First-principles data

DFT (r2SCAN) predicts that VPt₂Au (P4/mmm) has an intraband plasma frequency of 5.03 eV, an rms band velocity at the Fermi level of 4.55 ×10⁵ m/s, a ρ0 × λ of 9.89 ×10⁻¹⁶ Ω m², a lowest plasma frequency ωp of 3.51 eV, a maximum Drude plasma frequency of 5.64 eV and a product of bulk resistivity and mean free path (ρ0λ) along the optimal axis of 8.10 ×10⁻¹⁶ Ω m².